DFT results

We ran detailed balance with unit sticking on rev-vdW-DF2 on MoOBr2* on Mo(110) (remark: this method missed its lab check on binding energies; some starts fell apart, so it may be short-lived) and found that its common logarithm of the desorption rate coefficient k_des in s⁻¹ at 200 °C is -36.8, its common logarithm of the desorption rate coefficient k_des in s⁻¹ at 300 °C is -27.2 and its common logarithm of the desorption rate coefficient k_des in s⁻¹ at 400 °C is -20.5.
We ran detailed balance with unit sticking on rev-vdW-DF2 on SiF3I on the Co/Si-terminated (100) surface of CoSi (remark: this method missed its lab check on binding energies) and found that its common logarithm of the desorption rate coefficient k_des in s⁻¹ at 200 °C is 9.0, its common logarithm of the desorption rate coefficient k_des in s⁻¹ at 300 °C is 10.2 and its common logarithm of the desorption rate coefficient k_des in s⁻¹ at 400 °C is 11.0.
We ran detailed balance with unit sticking on r2SCAN+rVV10//rev-vdW-DF2 on O2 on the Ni/Si-terminated (111) surface of NiSi (remark: the same calculation in rev-vdW-DF2 missed its lab check on binding energies) and found that its common logarithm of the desorption rate coefficient k_des in s⁻¹ at 200 °C is -16.7, its common logarithm of the desorption rate coefficient k_des in s⁻¹ at 300 °C is -11.0 and its common logarithm of the desorption rate coefficient k_des in s⁻¹ at 400 °C is -6.9.
When C2H4 adsorbed on the Si-terminated Mo5Si3(110) surface is calculated with detailed balance with unit sticking on rev-vdW-DF2 (remark: this method missed its lab check on binding energies), the common logarithm of the desorption rate coefficient k_des in s⁻¹ at 200 °C is 2.0, the common logarithm of the desorption rate coefficient k_des in s⁻¹ at 300 °C is 4.5 and the common logarithm of the desorption rate coefficient k_des in s⁻¹ at 400 °C is 6.3.
We ran detailed balance with unit sticking on optB88-vdW//rev-vdW-DF2 on SiCl4* on Cu(111) (remark: the same calculation in rev-vdW-DF2 missed its lab check on binding energies) and found that its common logarithm of the desorption rate coefficient k_des in s⁻¹ at 200 °C is 10.8, its common logarithm of the desorption rate coefficient k_des in s⁻¹ at 300 °C is 11.6 and its common logarithm of the desorption rate coefficient k_des in s⁻¹ at 400 °C is 12.1.
When Ru(C6H6)(chd) adsorbed on Ru(10-11) (chd: 1,3-cyclohexadiene) is calculated with detailed balance with unit sticking on optB88-vdW//rev-vdW-DF2 (remark: the same calculation in rev-vdW-DF2 missed its lab check on binding energies), the common logarithm of the desorption rate coefficient k_des in s⁻¹ at 200 °C is -1.7, the common logarithm of the desorption rate coefficient k_des in s⁻¹ at 300 °C is 1.7 and the common logarithm of the desorption rate coefficient k_des in s⁻¹ at 400 °C is 4.1.
We ran detailed balance with unit sticking on rev-vdW-DF2 on EtCpH on Ir(111) (EtCpH: 1-ethylcyclopentadiene) (remark: this method missed its lab check on binding energies) and found that its common logarithm of the desorption rate coefficient k_des in s⁻¹ at 200 °C is -7.5, its common logarithm of the desorption rate coefficient k_des in s⁻¹ at 300 °C is -2.8 and its common logarithm of the desorption rate coefficient k_des in s⁻¹ at 400 °C is 0.4.
We ran detailed balance with unit sticking on RPBE//rev-vdW-DF2 on NH3 on the Al/Ni-terminated (110) surface of NiAl (remark: the same calculation in rev-vdW-DF2 missed its lab check on binding energies) and found that its common logarithm of the desorption rate coefficient k_des in s⁻¹ at 200 °C is 10.9, its common logarithm of the desorption rate coefficient k_des in s⁻¹ at 300 °C is 11.6 and its common logarithm of the desorption rate coefficient k_des in s⁻¹ at 400 °C is 12.0.
We ran detailed balance with unit sticking on r2SCAN+rVV10//rev-vdW-DF2 on Al(CH3)I2 adsorbed on the Al-terminated θ-CuAl2(001) surface (remark: the same calculation in rev-vdW-DF2 missed its lab check on binding energies) and found that its common logarithm of the desorption rate coefficient k_des in s⁻¹ at 200 °C is -2.1, its common logarithm of the desorption rate coefficient k_des in s⁻¹ at 300 °C is 1.2 and its common logarithm of the desorption rate coefficient k_des in s⁻¹ at 400 °C is 3.6.
When Al(N(CH3)2)Br2 adsorbed at the (110) face of Al3Ta with Al termination is calculated with detailed balance with unit sticking on r2SCAN+rVV10//rev-vdW-DF2 (remark: the same calculation in rev-vdW-DF2 missed its lab check on binding energies), the common logarithm of the desorption rate coefficient k_des in s⁻¹ at 200 °C is -12.5, the common logarithm of the desorption rate coefficient k_des in s⁻¹ at 300 °C is -7.1 and the common logarithm of the desorption rate coefficient k_des in s⁻¹ at 400 °C is -3.4.
When Al(CH3)3 on the Al/Ir-terminated (110) surface of IrAl is calculated with detailed balance with unit sticking on rev-vdW-DF2 (remark: this method missed its lab check on binding energies; a bond is so stretched that an adsorbate may be little more than its pieces; some starts fell apart, so it may be short-lived), the common logarithm of the desorption rate coefficient k_des in s⁻¹ at 200 °C is -1.0, the common logarithm of the desorption rate coefficient k_des in s⁻¹ at 300 °C is 2.1 and the common logarithm of the desorption rate coefficient k_des in s⁻¹ at 400 °C is 4.3.
When MoOCl2 adsorbed on the Si-terminated (112) surface of tetragonal MoSi2 is calculated with detailed balance with unit sticking on RPBE//rev-vdW-DF2 (remark: the same calculation in rev-vdW-DF2 missed its lab check on binding energies; some starts fell apart, so it may be short-lived), the common logarithm of the desorption rate coefficient k_des in s⁻¹ at 200 °C is -7.7, the common logarithm of the desorption rate coefficient k_des in s⁻¹ at 300 °C is -3.1 and the common logarithm of the desorption rate coefficient k_des in s⁻¹ at 400 °C is 0.1.